Calculated properties

DFT-PBEsol predicts that Bi at the Σ13 (431)[1̄11] STGB in fcc Cu (one impurity atom per 0.98 nm²) (remark: the same calculation in r2SCAN missed its lab check) has a segregation energy from a substitutional site in bulk Cu (negative if bound) (most stable site) of -1.50 eV.